Calculated properties

* BaScCo4P4 (space group P4/mmm), (101) facet, P termination above P and Co: r2SCAN meta-GGA Δz of surface P (positive away from the slab center) -0.07 Å
* CaHAsO4·H2O (space group Pbcn), Cl on O's site, site 8d at 0.11 0.01 0.66, in the growth that favours it most: r²SCAN+rVV10 with HSE06 band edges ΔHf (EF = E_VBM + Eg/2) 1.19 eV